When VSiC2 (space group P63mc, hexagonal) is calculated with PBE, the volume is 11.1 Å³ per atom. When LaScAg2O4 (space group P2/m, monoclinic) (1/1 SL) is calculated with r2SCAN, the ρ_calc is 5.843 g/cc, the mean nearest-neighbour distance is 2.099 angstrom, the a-axis length is 6.125 angstrom, the unit-cell edge length b is 3.493 angstrom, the unit-cell edge length c is 6.505 angstrom and the conventional-cell β is 108.8 °. We ran PBEsol on Zn3SSe2 (space group I-4m2, tetragonal) and found that its volume is 21.3 Å³ per atom. We ran r2SCAN+D3(BJ) on a sheet of WSTe (double layer, interlayer rotation 180°, S at the W top site) and found that its adhesion energy between the two layers is 0.456 J/m^2. When ordered Sc0.5Al0.25Ga0.25N (space group P2/m, monoclinic) (2/2 SL) is calculated with SevenNet-0 (machine-learned potential), the formation energy per atom is -1.26 eV atom⁻¹. We ran rev-vdW-DF2 on a sheet of C (two layers, parallel, C over C) and found that its a-axis length is 2.468 angstrom, its mean nearest-neighbour distance is 1.425 angstrom, its separation of the outermost nuclei along the surface normal is 3.575 angstrom and its center-to-center interlayer distance is 3.575 angstrom. When CsSnBrI2 perovskite (space group P4/mmm, tetragonal) is calculated with PW91+SOC (remark: doubtful: it includes the strain energy of another functional's geometry), the formation energy per atom is -1.14 eV atom⁻¹. We ran HSE06@PBE on a sheet of ordered GaSe0.5S0.5 (bilayer, parallel stacking, S over Se) and found that its calculated VBM–CBM gap is 2.66 eV. When a sheet of molybdenum disulfide (double layer, interlayer rotation 180°, S at the Mo top site) is calculated with HSEsol, the calculated smallest valence-to-conduction band gap at the same k-point is 2.367 eV. When ordered Mg0.25Zn0.25Cd0.5Se (space group Pm, monoclinic) (1/1 SL) is calculated with PBE, the formation energy per atom is -0.78 eV atom⁻¹. When ordered BTa0.5Nb0.5O4 (space group Pmma, orthorhombic) (2/2 SL) is calculated with PBEsol (remark: doubtful), the effective mass of electrons is 2.50 mₑ. When HfSn3Se4S4 (space group Cm, monoclinic) (2/2 SL) is calculated with optB88-vdW, the formation energy per atom is -0.67 eV atom⁻¹.